Simulation summary

gaseous trifluoroacetylacetone (enol) (Htfac), F atom (bonded to C; one of 3 alike), isolated molecule
functional: r²SCAN on r²SCAN+rVV10 geometries
Bader atomic charge q(F) in the electronic ground state: -0.66 e
net Bader charge of the core-ionized fluorine atom, core-hole charge included: 0.08 e
range of initial-state F 1s core-level shifts among like atoms (max − min): 0.10 eV

cubic FeAl (Pm-3m), shear displacement of 1/2[1-11] across the (110) slip plane
functional: r²SCAN
length of the slip vector, b: 2.463 Å

dissociation of Rh(acac)3* into Rh(acac)2* and acac* on Rh(111) with 5.1 preadsorbed O atoms per nm², 1.57 nm² cell, acac: acetylacetonate
functional: optB88-vdW//rev-vdW-DF2
remark: the same calculation in rev-vdW-DF2 missed its lab check on clean surfaces' barriers; DFT didn't follow the whole path
activation barrier relative to the adsorbed reactant: 1.07 eV

the reaction SiH(CH3)3* → SiH(CH3)2* + CH3* on W(110)
functional: harmonic transition-state theory on rev-vdW-DF2
remark: this method missed its lab check on barriers; the path may rise further; it probably has a faster way to split; only an estimate, as no saddle converged; a reactant or product has no intact minimum
log10 k<sub>b</sub> (s⁻¹ per site, unit coverages) at 300 °C: 1.4

bare β-Si3N4(0001), etch step CH2F2(g) → CH2F (on 1 N) + F (on 1 Si) (CH2F2 breaking its C-F bond), 1.50 nm² cell
functional: r²SCAN+rVV10
remark: the surface is metastable, as it has a lower form
shift in the cell's outward dipole moment in the adsorbed-product state, referenced to the surface before the step: -0.16 e Å

4H-SiC (P63mc), Cl on C's site next to interstitial H, 4H polytype, charge +2, Cs symmetry, local vibrational mode: the highest of 3, mainly a stretch of Si-H
functional: RPBE at r²SCAN's lattice
remark: the structure may be metastable in r2SCAN
harmonic vibrational frequency: 2223 cm⁻¹

a Si dangling bond (backed by two Si and one O) near the interface of HfO2/SiO2 on Si(001), 0.5 Å into the Si from interface 4, the lower (001) face of Si against SiO2, total charge 0, reaction: Si-H → bare Si + H in a nearby bond
functional: HSE
remark: one path at one site in one model; the bonds that change differ from those named; this method missed its lab check
forward activation energy: 2.85 eV
activation energy for the reverse reaction, E<sub>a</sub>,r: 0.96 eV
E<sub>FS</sub> − E<sub>IS</sub>: 1.90 eV

hydrogen-passivated Si<sub>0.5</sub>Ge<sub>0.5</sub>(100)-2×1 surface (one H on each dimer atom), C atom (in C5H11O2; bonded to 3 H and C; one of 3 alike) of reacted tBuCOOH (turned into C5H11O2 (with H from the slab, on Si)), coverage 0.82 per nm²
functional: HSE06 ΔSCF on r²SCAN+rVV10 geometries
remark: not checked against measurements; one random arrangement of the alloy; other products may be lower
core-level C 1s binding-energy shift (relative to C bonded to 3 H and C in gaseous tBuCOOH): -1.00 eV

an adlayer of AlF on Al/Rh-terminated RhAl(110), 1.01 nm² cell
functional: r²SCAN+rVV10//rev-vdW-DF2
remark: not checked against measurements; the surface itself rearranges
average binding energy per adsorbate at 8.9 per nm², with negative meaning bound: -3.39 eV

extra Mg atom in amorphous hydrogenated SiC (SiC:H) containing 42% H, charge +2, Fermi level at mid-gap, mean over cells' lowest sites
functional: r²SCAN
remark: not checked against measurements; the glass is a bond-switching model
heat of solution relative to bulk Mg: 2.86 eV
insertion energy relative to an isolated Mg atom: 1.15 eV

orthorhombic CuSe<sub>2</sub> (Pnnm), r2SCAN structure, axes c < a < b
functional: LAK
⟨v<sub>F</sub>⟩: 5.96 ×10⁵ m/s

neutral Si–O bond hydrolysis in Si(OSiH<sub>3</sub>)<sub>2</sub>(OCH<sub>3</sub>)–OSiH<sub>3</sub> (SiO<sub>2</sub> cluster model) in water, 3 further explicit waters, in pure water, associative path
functional: PBE0-D3(BJ)/SMD//B3LYP-D4
remark: this method missed its lab check
effective activation Gibbs energy at 25 °C (maximum rise above the lowest preceding minimum, reactants included): 82.9 kJ mol⁻¹
log10(k<sub>Eyring</sub>/s⁻¹) per bond at 25 °C in pure water: -1.7

the reaction CCCCC* → CCC* + C2* on Al/Co-terminated CoAl(110)
functional: RPBE//rev-vdW-DF2
remark: not checked against measurements; the program warned about an electronic state
energy change of the surface reaction, each species adsorbed on its own: 0.06 eV

the gas-phase ion-pair formation e⁻ + FeOF → FeF⁺ + O⁻ + e⁻
functional: PBE0-D3(BJ)//ωB97X-D3(BJ)
remark: not checked against measurements; a ground state's spin is unsure
minimum energy thermochemically required for the reaction at 0 K: 11.16 eV

a-InGaZnO (In:Ga:Zn = 4:2:3), O atom (bonded to 3 In and 1 Ga; 3.94 Å from the defect) at an O vacancy holding two H (charge 0; as two H on metals; the missing O was bonded to 4 In; nearest metals In at 2.1 Å, In at 2.2 Å, In at 2.6 Å, In at 2.6 Å and In at 3.3 Å)
functional: LAK on r²SCAN geometries
remark: such values missed their lab check; a learned potential made the glass
¹⁷O quadrupole coupling C_Q (eQV_zz/h): 1.52 MHz

gas-phase ligand exchange between RhH(CO)<sub>4</sub> and SiH<sub>2</sub>Cl<sub>2</sub> to form RhCl(CO)<sub>4</sub> and SiH<sub>3</sub>Cl
functional: ωB97X-D3(BJ)
S(products) − S(reactants) at 298 K and 1 bar: -0.3 J/(mol K)
ZPE contribution to the enthalpy of reaction: -3.0 kJ mol⁻¹

hydroxylated monoclinic HfO<sub>2</sub>(-111) with terminal and bridging OH densities of 2.3 and 2.3 nm⁻² respectively, band of the bend of OH bonded to Hf and Zn (the higher in wavenumber of 2 such; one mode per cell) at the reacting site after the step O-H* + ZnEt2 → O-ZnEt* + C2H6, 1.3 nm² cell
functional: r²SCAN+rVV10
remark: not checked against measurements; the product may have lower forms
infrared band strength per cell for out-of-plane polarisation: 39 km/mol

OH-terminated α-cristobalite SiO<sub>2</sub>(101) with 4.9 single Si-OH groups per nm², band of the torsion of OH bonded to Si (one mode per cell) at the reacting site after the step Hf-O-H* + ZrCl4 → Hf-O-ZrCl3* + HCl (earlier: HfCl4 binds at O-H and loses Cl as HCl, then H2O replaces the grafted group's Cl with OH, releasing HCl (three times)), 1.6 nm² cell
functional: rev-vdW-DF2
remark: not checked against measurements; the product may have lower forms; less sure, as it couples to atoms that were held
infrared band strength per cell for out-of-plane polarisation: 0.1 km/mol

bare Ru(0001), reaction AlMe3 → C3H8Al* + H* (by C-H scission; AlMe3 = trimethylaluminium) at a full inhibitor layer of acetic acid (bound by AcOH → C2H3O2* + ½ H2; 7.6 per nm²), less one molecule per cell,, 1.57 nm² cell, gas at 10 Pa
functional: transition-state theory on optB88-vdW//r²SCAN+rVV10
remark: not checked against measurements; an unconfirmed saddle; the inhibitors move aside, over an unknown barrier; with estimated vibrations
k<sub>B</sub> T² d ln k/dT for the reaction from the adsorbed state at 250 °C: 0.61 eV
lg(k/s⁻¹) for the reaction starting from the adsorbed state, 250 °C: 7.3
log10(k_−1/s⁻¹) for the reverse step at 250 °C: 6.2
log10 of the reactive sticking coefficient at 250 °C: -3.7

aqueous cleavage of the Ge-Ge bond of GeH3-GeH3 (a cluster model of germanium) by HF2⁻, 3 further explicit waters, etchant at 1 mol/L, direct path with no adduct
functional: ωB97M-V/SMD//B3LYP-D4
remark: this method missed its lab check; rough, as its top isn't a saddle; ωB97M-V's barriers for Ge and SiGe are far above those from measured etch rates
gas-phase electronic term ΔE‡_gas of the Gibbs energy of activation at 25 °C: 55.8 kJ mol⁻¹
continuum solvation contribution to the Gibbs energy of activation at 25 °C: 44.8 kJ mol⁻¹
ΔZPE‡ at 25 °C: 1.0 kJ mol⁻¹
thermal enthalpy part of the Gibbs energy barrier at 25 °C: 3.9 kJ mol⁻¹
−TΔS contribution to ΔG‡ at 25 °C: 39.6 kJ mol⁻¹

[Ga(C<sub>3</sub>H<sub>4</sub>N<sub>2</sub>)(OH)(H<sub>2</sub>O)<sub>4</sub>]²⁺ in aqueous solution, octahedral, singlet, ligand bound by 1 ring N, protonated at ring N; ligand, in any protonation state: imidazole
functional: ωB97M-V/SMD//B3LYP-D4 with no outer waters
E(HOMO): -9.648 eV
lowest unoccupied molecular orbital (LUMO) energy (state may be diffuse): 0.337 eV
solvation energy from a continuum solvent model: -852.2 kJ mol⁻¹
dipole moment in the center-of-mass frame: 3.81 D

amorphous In-Zn oxide (In:Zn = 1:2), In atom (with a share of the trapped electrons; neighbours O at 2.10, 2.30 and 2.33 Å; nearest metal Zn at 2.58 Å; 3.13 Å from the defect) at interstitial H (charge -1; as a hydroxyl; nearest metals Zn at 2.3 Å, Zn at 2.4 Å, Zn at 2.5 Å, In at 2.8 Å and Zn at 3.0 Å)
functional: HSE06 on r²SCAN geometries
remark: such values missed their lab check, which had only other elements; a learned potential made the glass; metals trap two of the electrons, and in HSE06 such forms are almost never as stable as charge +1
¹¹⁵In C_Q: -527 MHz
η (EFG): 0.36

SiH<sub>4</sub>_ad → SiH<sub>3</sub>_ad + H_ad on the (010) facet of ScSi terminated by both Sc and Si (axis lengths c < a < b)
functional: r²SCAN+rVV10//rev-vdW-DF2
remark: not checked against measurements
energy change of the surface reaction, each species adsorbed on its own: -0.27 eV

F adsorbed on clean RuAl(110), coverage 12.0 nm⁻², removal of one surface atom as RuF5(g), 1.00 nm² cell
functional: rev-vdW-DF2//r²SCAN+rVV10
remark: not checked against measurements; a rebuilt layer, which a real surface needn't reach; an upper bound; r2SCAN+rVV10's magnetism here may be an artefact
E<sub>rem</sub>, lowest value among the sites found, any ligands sourced from the surface: 13.75 eV